Calculated properties

In the lab, ZnS (phase not stated) shows a band gap of 3.7 eV (bulk). When B1 zinc sulfide is calculated with LDA, the calculated band-gap energy is 0.00 eV.
We ran PET-OMat-S (machine-learned potential) on orthorhombic Nb<sub>2</sub>MoIr<sub>3</sub>Co<sub>6</sub> in Pmmm, no. 47 (biaxially strained by -1.2% in the (001) plane) and found that its atomic volume is 12.9 Å3/atom.